First-principles data

| compound | space group | method | result | observed |
|---|---|---|---|---|
| τ1-Fe3Al3Si2 | - | r2SCAN | D_calc 5.07 g/cc; E_hull (compound itself excluded from the hull) 95 meV atom⁻¹; cohesive energy per atom 4.45 eV/atom; DOS at the Fermi level 0.33 per eV per atom | - |
| Cu3Ga3Te4Se2 | C2 | r2SCAN | D_calc 5.82 g/cc; E_hull (compound itself excluded from the hull) 17 meV atom⁻¹; cohesive energy per atom 3.26 eV/atom | - |
| lanthanum silver silicide La3Ag4Si4 | Immm | r2SCAN | D_calc 6.74 g/cc; E_hull (compound itself excluded from the hull) 41 meV atom⁻¹; cohesive energy per atom 4.35 eV/atom; DOS at the Fermi level 0.28 per eV per atom | - |
| Pb4GeTe5 | R-3m | optB86b-vdW | D_calc 7.79 g/cc; E_hull (compound itself excluded from the hull) 16 meV atom⁻¹ | - |
| titanium tin oxide TiSnO4 | Cmmm | r2SCAN+rVV10 | D_calc 5.71 g/cc; E_hull (compound itself excluded from the hull) 22 meV atom⁻¹; cohesive energy per atom 5.94 eV/atom | - |
| LaSb3O9 | Cmcm | r2SCAN | D_calc 6.25 g/cc; E_hull (compound itself excluded from the hull) -60 meV atom⁻¹; cohesive energy per atom 4.87 eV/atom | - |
| calcium titanium nitride CaTi2N3 | Immm | r2SCAN | D_calc 4.15 g/cc; E_hull (compound itself excluded from the hull) 28 meV atom⁻¹; cohesive energy per atom 6.02 eV/atom; DOS at the Fermi level 0.42 per eV per atom | - |
| Na2Ca2(CO3)3 | Amm2 | r2SCAN | D_calc 2.64 g/cc; E_hull (compound itself excluded from the hull) -12 meV atom⁻¹; cohesive energy per atom 5.66 eV/atom | density = 2.61 g/cm³ (shortite, 298 K, X-ray) |
| Ba5Nb2O9(O2) | C2/c | r2SCAN | D_calc 5.97 g/cc; cohesive energy per atom 5.99 eV/atom | - |
| hafnium tantalum silicide HfTa3Si2 | Fmm2 | r2SCAN | D_calc 13.02 g/cc; E_hull (compound itself excluded from the hull) 34 meV atom⁻¹; cohesive energy per atom 7.24 eV/atom; DOS at the Fermi level 0.54 per eV per atom | - |
| silver beryllium tin telluride Ag2BeSnTe4 | I-4 | r2SCAN+rVV10 | D_calc 5.95 g/cc; E_hull (compound itself excluded from the hull) 23 meV atom⁻¹; cohesive energy per atom 3.18 eV/atom | - |
| zirconium germanide Zr3Ge | P42/n | LDA | D_calc 7.24 g/cc; E_hull (compound itself excluded from the hull) 8 meV atom⁻¹; DOS at the Fermi level 0.99 per eV per atom | - |